{"compound": "PrPt8P2", "space_group": "C2/m, monoclinic", "method": "r2SCAN meta-GGA", "bulk elastic modulus [GPa]": 198}